First-principles data

We ran r²SCAN+rVV10 on the etch step (*O)3TiF + HF(g) + H2O(g) → (*O)2TiF2···*OH + H2O(g) (HF adding across the Ti-O back bond, with H2O as the proton's relay; Ti in place of the reacting Si atom) on low-cristobalite SiO₂(101) carrying 4.9 single silanol (≡Si–OH) sites per nm² (supercell cross-section 1.63 nm²) (remark: this method missed its lab check on barriers; a lower adsorbed state, with the proton already passed, may exist) and found that its activation barrier (from the adsorbed state) is 0.20 eV.
When the reaction GaCl3(g) + H* → GaCl2* + HCl(g) (exchange with a surface group; the two bonds swap partners) at a surface Si atom on Si(111) surface with H termination (periodic surface cell, 1.15 nm²) is calculated with ωB97M-V//r²SCAN+rVV10 (remark: not checked against measurements), the activation barrier (from the adsorbed state) is 1.58 eV, the transition-state energy (relative to the separated reactants) is 1.04 eV, the reverse barrier (from the adsorbed products) is 1.11 eV and the overall barrier (largest rise from any state to a later one, desorption included) is 1.58 eV.